Compound; Space group; Functional; La 5d orbital occupancy per atom; Centre of gravity of the occupied La 5d states with respect to the Fermi energy [eV]; La 4f orbital occupancy per atom; Centre of gravity of the occupied La 4f states with respect to the Fermi energy [eV]; Pt 5d orbital occupancy per atom; Centre of gravity of the occupied Pt 5d states with respect to the Fermi energy [eV]
La3PtZn3; Imm2, no. 44; DFT (r2SCAN); 2.5; -1.80; 0.2; -1.54; 9.0; -3.47